Simulation summary

r²SCAN predicts that CaPtAu2 (space group P4/mmm) has a resistivity–mean free path product along the worst axis of 27.8 ×10⁻¹⁶ Ω m². r²SCAN+rVV10 predicts that TaBa3P3O (space group Pnma) has a magnitude of the O quadrupole coupling constant of 0.195 MHz and a frequency of the uppermost O NQR line of 0.052 MHz.